Compound & Symmetry & System & Theory & Remark & Result \\
\hline
the gas-phase reaction B(NiPr2)3 → B(NHiPr)(NiPr2)2 + propene & - & - & r2SCAN-D4//PBE0-D3(BJ) & not checked against measurements & ΔH_298K for the reaction 33.6 kJ/mol \\
second transition state in the aqueous cleavage of the Si-H bond of Si(OH)-H on an edge of a ten-atom cage cut from silicon and capped with H, as on a (100) face (a cluster model of silicon) by F⁻ & - & 3 further explicit waters, etchant at 1 mol/L, associative path; at this point: Si-H breaks and 2 H transfers & B3LYP-D4/C-PCM & - & Si–H distance to the leaving group 2.056 angstrom; magnitude of the imaginary wavenumber 859 cm-1 \\
amorphous gallium-zinc oxide (1:2 Ga:Zn) & - & O atom (bonded to 4 Zn; 3.61 Å from the defect) at interstitial H (charge -1; as a hydroxyl; nearest metals Ga at 2.3 Å, Ga at 2.5 Å, Ga at 2.6 Å, Zn at 3.1 Å and Zn at 3.1 Å) & LAK on r2SCAN geometries & such values missed their lab check; a learned potential made the glass; metals trap two of the electrons, and in HSE06 such forms are almost never as stable as charge +1 & ¹⁷O QCC (C_Q) 4.77 MHz \\
oxygen interstitial (O_i) in a-In-Ga-Zn-O with In:Ga:Zn = 3:2:1 & - & at a site where it rests at charge 0 as a peroxide ion, with O bonded to Ga at 1.89 Å, Ga at 2.06 Å, and O bonded to Ga at 2.08 Å, In at 2.15 Å, In at 2.34 Å & HSE06 & a learned potential made the glass; not checked against measurements, and a related check on crystals missed; a single hole may be bound too weakly; one site in one model & effective electron correlation energy (U) -0.44 eV \\
decomposition Si₂H₆* → SiH₃SiH₂* + H* over Si-terminated IrSi(011), indexed with b < a < c & - & - & harmonic transition-state theory on RPBE//rev-vdW-DF2 & it probably has a faster way to split; the reactant is unbound in this method, so this means little & log10 kf(200 °C) in s⁻¹ 8.1; log10 kf(300 °C) in s⁻¹ 8.8; log10 kf(400 °C) in s⁻¹ 9.2 \\
InP & No. 216 & pulled along [111] under a steady isostatic pressure of 4 GPa, otherwise free to deform, stress and strain zeroed after pressurization & r²SCAN & past the first instability in r2SCAN & interatomic distance of the most elongated In-P neighbor pair at 17.5% strain in tension 2.832 angstrom; interatomic distance of the most elongated In-P neighbor pair at 20% strain in tension 2.924 angstrom; interatomic distance of the most elongated In-P neighbor pair at 22.5% strain in tension 3.031 angstrom \\
a Si dangling bond (backed by two Si and one O) near the interface of HfSiO4 on Si(001) & - & 0.7 Å into the Si from interface 1, the upper (001) face of Si against HfSiO4 & HSE06 & one site in one model; this method failed its lab check & (+1/0) charge transition level above the Si VBM 0.36 eV; Ec − E(+1/0), Si 0.76 eV; thermodynamic charge-state transition energy (+1/0) measured from the valence band top of amorphous HfSiO₄ 3.13 eV; Ec − E(+1/0), amorphous HfSiO₄ 2.77 eV; (0/-1) charge transition level above the Si VBM 1.06 eV; Ec − E(0/-1), Si 0.07 eV \\
a free-standing (001) film of 6 cation layers cut from tetragonal (P42/nmc) HfO2 & - & indexed on a 3.6 × 3.6 × 5.2 Å cell, with 2 H2O taken up on each face per 25 Å² cell & r2SCAN+rVV10 & not checked against measurements; the film left that phase as it relaxed, and what it became depends on the search & slab energy in excess of the bulk crystal and free H₂O at 0 K, divided by the total area of both surfaces -0.365 J/m2; energy measured from the monoclinic (P21/c) bulk and a reservoir of free H₂O at 0 K 31.4 meV per cation \\
antipolar orthorhombic (Pbca) HfO2 with Cd on 3.12% of the cation sites and compensating vacancies on 1.56% of the O sites & - & stress-free, one quasi-random Hf31CdO63 cell & LDA & not checked against measurements & energy difference from the polar Pca2_1 phase, E − E(Pca2_1) -16.3 meV per formula unit \\
RhAl & Pm-3m & randomly placed F atoms on Rh sites, 2.8 per 100 lattice sites, or 6% of the Rh sites & PBEsol & many defects may have changed form on relaxing & crystal density 7.89 g/cc; relative volume difference from the pristine crystal with the same number of sites (uncertain by 0.5 percentage points or more) 0.4 % \\
pristine Rh(111) & - & C atom (bonded to 3 H and C; C-C 1.50 Å) of intact adsorbed acetylacetone (enol), 1.01 nm⁻² coverage & r2SCAN+rVV10 & - & d_min(C–H) 1.09 angstrom; distance from C to its farthest bonded H neighbor 1.10 angstrom; height above the topmost non-hydrogen atom of the adsorbate-free surface 2.8 angstrom \\
reaction of SiCl₃-Cl with aqueous H₃O⁺ that breaks the Si-Cl bond by acid hydrolysis & - & associative pathway, 3 additional explicit waters, etchant concentration 1 mol/L & DLPNO-CCSD(T)/CBS//B3LYP-D4 plus ωB97M-V/SMD solvation & this method missed its lab check; the change with temperature is unreliable; probably too high, as the hydronium must stay beside the bond & log10 of the per-bond transition state theory rate in s⁻¹ at 80 °C in 1 M etchant -2.2; log10 of the per-bond transition state theory rate in s⁻¹ at 160 °C in 1 M etchant -1.3 \\